DFT results

[PBEsol] orthorhombic NiCuSn2 (space group Pmma), Li_Ni, substitution level 1/8: ΔE_sub = 0.13 eV
[HSE06] monoclinic Zr3Ni8Al (space group Cm), Nb_Zr (next to 1 Al, 12 Ni and 3 Zr), substitution level 1/9 (remark: doubtful: it includes the strain energy of another functional's geometry): ΔE_sub = 1.15 eV
[PBEsol] NiAs-type SnCu, Pt_Sn, substitution level 1/16: ΔE_sub = 0.68 eV
[r²SCAN] Ti3Zn3N (space group Fd-3m), Mn substituting for Ti, 1 in 12: ΔE_sub = 1.20 eV
[r²SCAN+SOC] tetragonal TiZnIn2 (space group P4/mmm), Ga_Zn, substitution level 1/8: ΔE_sub = 0.18 eV
[r²SCAN+rVV10] TiSn3S8 (space group P3m1), I substituting for S (site 7 of 8), 1 in 24: ΔE_sub = 0.76 eV
[SevenNet-l3i5 (machine-learned potential)] Bi3Te2S (space group P-3m1), Pt substituting for Bi (next to 3 S), 1 in 18 (remark: doubtful: it includes the strain energy of another functional's geometry): ΔE_sub = 0.80 eV
[r²SCAN+D3(BJ)-ATM+SOC] monoclinic TaPd7 (space group C2/m), Ag_Pd (next to 8 Pd and 4 Ta), substitution level 1/28 (remark: doubtful: it includes the strain energy of another functional's geometry): ΔE_sub = 1.11 eV